crystal & space group & system & method & result & measured \\
\hline
rutile GeO2 & P42/mnm & (100) surface & DFT-r2SCAN & E$_{vac}$ − E$_{VBM}$ 8.71 eV & - \\
BaRhSn & P2$_1$/c & - & DFT-r2SCAN & modulus of rigidity 15 GPa; Young's modulus of elasticity 39 GPa & - \\
Mn$_5$Co$_2$ & R$\bar{3}$m & - & DFT-r2SCAN & mass density 7.31 g/cc; signed distance to the hull of all other phases (positive above) 65 meV atom⁻¹; energy of cohesion 3.79 eV atom⁻¹; total density of states (TDOS) at E$_F$ 0.49 per eV per atom & - \\
ordered MgSe$_{0.5}$S$_{0.5}$ & P$\bar{4}$m2 & - & perturbation theory (r2SCAN) & ε$_{inf}$ specified in the AMSET settings 4.0 & - \\
MnPtAl & P63/mmc & - & DFT-r2SCAN & attenuation length at a wavelength of 30.4 nm from time-dependent DFT 16.5 nm; attenuation length at a wavelength of 58.4 nm from time-dependent DFT 9.8 nm; TD-DFT reflectivity R at λ = 30.4 nm 0.93 %; TD-DFT reflectivity R at λ = 58.4 nm 11.4 % & - \\
LaPt & Cmcm & - & DFT-r2SCAN & E$_f$ -1.27 eV atom⁻¹ & formation enthalpy = -199 kJ/mol (298 K, high temperature calorimetry) \\
ordered In$_{0.5}$Ga$_{0.5}$F$_3$ & R$\bar{3}$ & - & r2SCAN+U & modulus of rigidity 33 GPa; Young's modulus of elasticity 73 GPa & - \\
Y$_3$GaO$_6$ & Cmc2$_1$ & - & harmonic phonons in HSE06 (as a correction to r2SCAN's) & HSE06-calculated single-axis √⟨u²⟩ of O at T = 298 K 0.077 Å; HSE06 oxygen phonon band center 426 cm⁻¹ & - \\
NaIr2Ga2 & P4/nmm & - & DFT-r2SCAN & mass density 10.24 g/cc; signed distance to the hull of all other phases (positive above) 142 meV atom⁻¹; energy of cohesion 4.45 eV atom⁻¹; total density of states (TDOS) at E$_F$ 0.37 per eV per atom & - \\
Zr4Co2In5 & P2/m & - & DFT-PBEsol & mean atomic volume 19.7 A^3/atom & - \\
Tb5S7 & C2/m & (001) surface & r2SCAN+rVV10 & surface energy per unit area 0.84 J/m^2 & - \\
CaMg$_2$P$_2$ & P$\bar{3}$m1 & - & r2SCAN+rVV10 & magnetic moment 0.00 μ_B/atom & - \\
RhZn$_6$ & Cmmm & - & DFT-r2SCAN & ratio of the second-largest to the largest principal plasma energy 0.96; solar-weighted absorptance of a planar surface 38 %; T$_{vis}$ (daylight, 10 nm thick film) 29 %; LSPR quality factor −ε′/ε″ (λ = 633 nm) 0.08; reflectance (633 nm) 51 %; reflectance difference between polarizations at 633 nm 16 points & - \\
ordered YTe$_{0.2}$Se$_{0.8}$ & C2/m & - & r2SCAN+rVV10 & mean atomic volume 24.6 A^3/atom & - \\
monoclinic dysprosium niobate & - & - & r2SCAN0 & mean atomic volume 12.1 A^3/atom & - \\
Sc$_2$SbS & Pnma & - & the RPA on the rivals' mixture (on r2SCAN's orbitals) & RPA energy with respect to decomposition products -22 meV atom⁻¹ & - \\